First-principles data

With DFT-LDA, we obtain for Hf2MoPd (Fm-3m) a volume per atom of 17.0 Å³/atom.
Calculations on BaCuSn3 (I4mm) (+1% biaxial strain in the (100) plane) with optB88-vdW yield a volume per atom of 28.1 Å³/atom.
With GGA-PBEsol, we obtain for Ca2PdSn3 (Cm) a volume per atom of 24.7 Å³/atom.
With r2SCAN+SOC, we obtain for LaRu2As2 (I4/mmm) a volume per atom of 19.1 Å³/atom.
Calculations on CsAgPo (P4/nmm) with SOGGA yield a volume per atom of 35.7 Å³/atom.
Calculations on PtSe (R3m) with HSE06 hybrid DFT yield a volume per atom of 18.9 Å³/atom.
With HSE06 hybrid DFT, we obtain for Ti2GaAl (Fm-3m) a volume per atom of 15.7 Å³/atom.
Calculations on K2Cd2SSe2 (C2/m) with GGA-PBEsol yield a volume per atom of 29.0 Å³/atom.
Calculations on BaNi3 (R-3m) (+2% uniaxial strain along [0001]) with HSE06 hybrid DFT yield a volume per atom of 19.4 Å³/atom.
With r2SCAN meta-GGA, we obtain for In4P2BiSb (P3m1) a volume per atom of 31.0 Å³/atom.
With r2SCAN meta-GGA, we obtain for Ni5Al3 (Cmmm) (+2% biaxial strain in the (100) plane) a volume per atom of 11.4 Å³/atom.
With SevenNet-0 (machine-learned potential), we obtain for PdAu2Zn2 (R-3m) (at 1.5 GPa) a volume per atom of 15.7 Å³/atom.